Simulation summary

Bi2SiO5 [Cmc21], self-trapped electron / r2SCAN meta-GGA (remark: no self-trapped carrier was found) / trapping energy 0.00 eV
tetragonal Ni2YGe2 [I4/mmm], dilute La dopant / r2SCAN meta-GGA (remark: it replaces Y; with a chemical potential of -2.53 eV for the replaced atom) / heat of solution from its element -2.33 eV
wadsleyite (magnesium orthosilicate), Mg-site Li (Li(Mg)), Wyckoff position 4a at (0, 0, 0), chemical potentials most favourable to the defect / r2SCAN with HSE06 band edges (remark: further charges may be stable) / formation energy with Fermi level at valence band top (charge +1) 2.40 eV / formation energy with Fermi level at valence band top (charge 0) 1.66 eV / formation energy with Fermi level at valence band top (charge -1) 3.00 eV
orthorhombic Ga3Rh4Co(010) surface [Pmmm], terminated by CoRh2Ga over Rh2Ga2 / r2SCAN meta-GGA / work function 4.82 eV
orthorhombic ScTeO3F [Pnna], Sc-site Zr (Zr(Sc)), direct coordinates 0.25 0 0.18, Wyckoff symbol 4c / r2SCAN with HSE06 band edges / unpaired electrons (charge +1) 0.00 / unpaired electrons (charge 0) 1 / unpaired electrons (charge -1) 0.00
orthorhombic SbO5As [P2_12_12_1] / r2SCAN with HSE06 band edges (remark: only lower bounds) / p type limit above valence band 1.38 eV / n type limit below conduction band -1.19 eV
cubic TiMg6O8 [Fm-3m], O self-interstitial (O(i)) / HSE06 hybrid DFT / transition level above valence band (+3/+2) 0.38 eV / transition level below conduction band (+3/+2) 5.09 eV / transition level above valence band (+2/+1) 0.89 eV / transition level below conduction band (+2/+1) 4.58 eV / transition level above valence band (+1/0) 1.22 eV / transition level below conduction band (+1/0) 4.25 eV
tetragonal AlMgCa6(103) surface [I4/mmm], terminated by Mg over Ca / r2SCAN meta-GGA / work function 2.95 eV
Ag2MgGeO4 [I-4], (001) surface, ending in half a plane of AgMg over 2 O, from the bulk band edges / r2SCAN meta-GGA / ionization potential 6.30 eV
triclinic ordered Ga1.75Al0.25O3 [P-1], Al-site Si (Si(Al)), optimal growth conditions for forming the defect / r2SCAN with HSE06 band edges / formation energy with Fermi level at valence band top (charge +1) -2.30 eV / formation energy with Fermi level at valence band top (charge 0) 2.04 eV
RhH [Fm-3m], (110) surface, ending in half a plane of RhH over RhH / r2SCAN meta-GGA / surface energy 1.68 J/m²
wurtzite beryllia, interstitial H atom adjacent to the Be vacancy (H(i)–V(Be)) / HSE06 hybrid DFT (remark: shallow levels aren't counted) / highest stable charge 1 e / lowest stable charge -3 e
Sc4In2O9 [P-3c1], interstitial H / HSE06 hybrid DFT / transition level above valence band (+1/-1) 4.13 eV / transition level below conduction band (+1/-1) 1.29 eV
monoclinic InCuSeS(110) surface [Cc], terminated by S over In and, on the other side, terminated by Cu over S / r2SCAN meta-GGA / mean surface energy 0.50 J/m² / mean tensile surface stress averaged over directions -0.2 N/m
α-quartz silicon dioxide, interstitial H atom adjacent to Si-site Mg (H(i)–Mg(Si)) / r2SCAN meta-GGA (remark: the host may rearrange around Mg_Si–H_i(+1)) / transition level above valence band (+1/0) 0.26 eV
AlB2-type titanium diboride, dilute B-site O (O(B)) / r2SCAN meta-GGA / heat of solution at saturation 6.86 eV / change of volume 3.7 Å³ per solute atom / strongest binding with a neighbouring vacancy 3.26 eV
V2B3 [Cmcm], dilute Te solute / r2SCAN meta-GGA (remark: it replaces V; with a chemical potential of -1.53 eV for the replaced atom) / heat of solution from its element 7.18 eV
HfTiO4 [I-4m2], (001) surface, ending in O over Ti, from the bulk band edges / HSE06 hybrid DFT / electron affinity 3.90 eV
bixbyite scandium(III) oxide, interstitial C diffusion, -2 charge state / RPA+ on r2SCAN's orbitals (remark: this method missed its lab check) / migration barrier (in all three dimensions) 1.73 eV
monoclinic Pu3Si2(100) surface [P2_1/c], terminated by Si over Pu / r2SCAN meta-GGA / tensile surface stress averaged over directions 0.7 N/m
Co3ZnC [Pm-3m], (111) surface, ending in C over Co3Zn / r2SCAN meta-GGA / work function 5.44 eV
zinc-blende ZnS [F-43m], Ag on Zn's site next to Cl on S's site / r2SCAN meta-GGA / transition level above valence band (+1/0) 0.04 eV
tetragonal HfSiO4 (hafnium orthosilicate) [I4_1/amd], O vacancy adjacent to a Si-on-Hf antisite defect (V(O)–Si(Hf)) / HSE06 hybrid DFT / transition level above valence band (+2/0) 3.77 eV / transition level below conduction band (+2/0) 3.47 eV / transition level above valence band (0/-1) 4.85 eV / transition level below conduction band (0/-1) 2.39 eV / transition level above valence band (-1/-2) 5.19 eV / transition level below conduction band (-1/-2) 2.05 eV
monoclinic Bi2BaO4(201) surface [C2/m], terminated by Bi over O, from the bulk band edges / r2SCAN+rVV10 / electron affinity 1.53 eV